A W atom (in Cl3H3N2W; bonded to N and 3 Cl, and to N of the surface) of the adsorbed product of the step N-WCl4* + N2H4 → N-WCl3(NHNH2)* + HCl (earlier: WCl5 binds at N-H and loses Cl as HCl) on β-Si3N4 (0001) with surface densities of 6.0 nm⁻² for NH2 and 6.0 nm⁻² for NH (surface concentration Γ = 0.67 nm⁻²) was studied in r²SCAN+rVV10 (remark: the product may have lower forms), where its bonded W–N distance equals 1.95 Å, its smallest bonded W–Cl distance equals 2.37 Å, its maximum bond distance r_max(W–Cl) equals 2.38 Å, its bond length between adsorbate W and surface N equals 1.78 Å and its vertical position with respect to the top non-H surface atom prior to adsorption equals 1.7 Å.